First-principles data

## bare Ru(0001) versus amorphous SiO2 with 4.1 OH per nm², initial uptake of tricarbonyl(trimethylenemethane)ruthenium after the inhibitor aniline (100 Pa; a layer with a one-molecule gap in each cell wherever it stays), precursor at 10 Pa
transition-state theory on r2SCAN+rVV10 (no better than guessing on published processes) results
remark: this method missed its lab check on sticking probabilities; first steps on ideal surfaces, not a film's selectivity; one patch of a glass that a learned potential made; the limits are for a further step that takes 1 s or no time; the reference surface relaxed to a lower form; the slab has a lower form; this approach missed its lab check on selectivity; uptake on Ru(0001) may be too high
lower bound on the orders of magnitude by which uptake is faster on Ru(0001) than on SiO2 at 250 °C: 7.3
lower bound on the orders of magnitude by which uptake is faster on Ru(0001) than on SiO2 at 350 °C: 7.0
upper limit of log10(R_Ru(0001)/R_SiO2) for uptake at 250 °C: 8.8
upper limit of log10(R_Ru(0001)/R_SiO2) for uptake at 350 °C: 10.3